RPBE-D3(0) on r2SCAN+rVV10 geometries run on single Br atom on free-standing 1L h-BN with a single B vacancy rimmed by 3 substitutional O atoms (remark: barely checked against measurements) finished: adsorption energy at the most favorable site (isolated-atom reference, positive if exothermic) = 0.46 eV, deepest-site energy with respect to half a Br₂ molecule = 0.65 eV, energy relative to an adatom on the pristine sheet, at its deepest site = 0.02 eV
r²SCAN run on cubic Mo (Im3̄m), Cl_Mo–F_Mo pair (with F off-center), cell with 108 lattice sites, actual separation 2.53 Å, nominal site separation 3.15 Å, no bridging host atom, F 4-fold coordinated to Mo (remark: this method missed its lab check on indium's pairs in Cu and Ag; may include binding to the vacancy beside F; the interaction reaches far, so further shells and periodic images may matter) finished: binding energy (positive for attraction) = 1.172 eV
r2SCAN+rVV10 run on Cr adatom on freestanding pristine 1H-WSe₂ monolayer, biaxially stretched by 2% (remark: this method missed its lab check) finished: binding energy at the most stable site, relative to the free atom (positive = bound) = 0.93 eV, E_TS − E_free atom for penetration through the sheet = 0.53 eV, energy at the most stable site relative to bulk Cr = 2.81 eV, E_TS for penetration vs. bulk Cr = 4.28 eV
rev-vdW-DF2 on r2SCAN+rVV10 geometries run on one Zn atom on a substrate-free 1T-TiS₂ single layer with an isolated S vacancy in the upper atomic plane of S (remark: the same calculation in r2SCAN+rVV10 missed its lab check) finished: binding energy at the most stable site, relative to the free atom (positive = bound) = 0.91 eV, E_TS − E_free atom for penetration through the sheet = 0.93 eV, energy at the most stable site relative to an adatom on the pristine sheet = -0.28 eV, energy relative to an adatom on the pristine sheet at the transition state for passing through = 1.56 eV
RPBE on rescaled r2SCAN geometries run on Ru (P63/mmc), Cu-Cu pair (Cu on Ru's site), 96-site supercell, 4.31 Å apart, on lattice sites 4.27 Å apart, sharing 3 host neighbours (remark: the same calculation in r2SCAN missed its lab check on indium's pairs in Cu and Ag) finished: binding energy (positive for attraction) = 0.004 eV
r2SCAN+rVV10 run on one Nb atom on free-standing monolayer 1H-MoS2 with Nb in place of one Mo (remark: this method missed its lab check; a lower state that displaces an atom of the sheet isn't counted) finished: binding energy at the most stable site, relative to the free atom (positive = bound) = 3.93 eV, energy at the most stable site relative to bulk Nb = 2.83 eV, energy at the most stable site relative to an adatom on the pristine sheet = -1.27 eV
PBEsol on rescaled r2SCAN geometries run on cubic Al (Fm3̄m), Ti_Al–F_Al pair (with F off-center), cell with 108 lattice sites, actual separation 4.34 Å, nominal site separation 4.88 Å, 1 bridging host atom, F 3-fold coordinated to Al (remark: the same calculation in r2SCAN missed its lab check on indium's pairs in Cu and Ag; may include binding to the vacancy beside F; the interaction reaches far, so further shells and periodic images may matter; may not be converged with the k-mesh) finished: binding energy (positive for attraction) = 0.046 eV
r2SCAN+rVV10 run on one Cs atom on free-standing pristine monolayer GaSe (remark: this method missed its lab check) finished: binding energy at the most stable site, relative to the free atom (positive = bound) = 1.33 eV, energy at the most stable site relative to bulk Cs = -0.55 eV
rev-vdW-DF2 on r2SCAN+rVV10 geometries run on one S atom on free-standing monolayer 1H-MoS2 with O in place of one S of the upper face (remark: barely checked against measurements; a lower state that displaces an atom of the sheet isn't counted) finished: adsorption energy at the most favorable site (isolated-atom reference, positive if exothermic) = 2.11 eV, energy relative to an adatom on the pristine sheet, at its deepest site = 0.02 eV
r2SCAN+rVV10 run on lone lead adatom on suspended monolayer 1H-MoTe₂ with one oxygen dopant replacing an Te atom of the upper face (remark: this method missed its lab check) finished: binding energy at the most stable site, relative to the free atom (positive = bound) = 1.47 eV, energy at the most stable site relative to bulk Pb = 1.63 eV, energy at the most stable site relative to an adatom on the pristine sheet = -0.34 eV
HSE06+rVV10 on r2SCAN+rVV10 geometries run on Cd adatom on free-standing single-layer hexagonal BN with a four-atom vacancy (one N plus its three nearest neighbours) and 6 O-substituted rim atoms (remark: the same calculation in r2SCAN+rVV10 missed its lab check) finished: binding energy at the most stable site, relative to the free atom (positive = bound) = 0.20 eV, E_TS − E_free atom for penetration through the sheet = 1.63 eV, energy at the most stable site relative to an adatom on the pristine sheet = -0.04 eV, energy relative to an adatom on the pristine sheet at the transition state for passing through = 1.79 eV
HSE06+rVV10 on r2SCAN+rVV10 geometries run on single Al atom on S-deficient freestanding monolayer 1T-SnS₂, with a closest pair of S atoms removed from the top and bottom surfaces (remark: the same calculation in r2SCAN+rVV10 missed its lab check; a lower state that displaces an atom of the sheet isn't counted) finished: binding energy at the most stable site, relative to the free atom (positive = bound) = 3.57 eV
rev-vdW-DF2 on r2SCAN+rVV10 geometries run on lone Ta atom on unsupported monolayer 1H-MoS₂ with one S vacancy on the upper face, under 6% in-plane biaxial tension (remark: the same calculation in r2SCAN+rVV10 missed its lab check) finished: binding energy at the most stable site, relative to the free atom (positive = bound) = 7.49 eV, E_TS − E_free atom for penetration through the sheet = -6.22 eV, energy at the most stable site relative to an adatom on the pristine sheet = -1.33 eV, energy relative to an adatom on the pristine sheet at the transition state for passing through = -0.05 eV
PBEsol on rescaled r2SCAN geometries run on orthorhombic NiSi (Pnma), H_i-O_Ni defect pair (O off-center), MnP prototype, 96-site cell, d = 2.68 Å, non-overlapping host neighbour shells, H neighbours: 3 Ni + 1 Si, O neighbours: 3 Si (remark: not checked against measurements; may include binding to the vacancy beside O) finished: binding energy (positive for attraction) = 0.031 eV
rev-vdW-DF2 on r2SCAN+rVV10 geometries run on one V atom on free-standing monolayer 1T-SnS2 with one S vacancy in the upper face (remark: the same calculation in r2SCAN+rVV10 missed its lab check; a lower state that displaces an atom of the sheet isn't counted) finished: binding energy at the most stable site, relative to the free atom (positive = bound) = 6.96 eV, energy at the most stable site relative to an adatom on the pristine sheet = -1.92 eV
RPBE on r2SCAN+rVV10 geometries run on lone Ga atom on a substrate-free pristine 1T-PtSe₂ single layer (remark: the same calculation in r2SCAN+rVV10 missed its lab check; may not be converged; at its deepest site the atom has taken the place of one Pt, which it pushed off) finished: binding energy at the most stable site, relative to the free atom (positive = bound) = 1.93 eV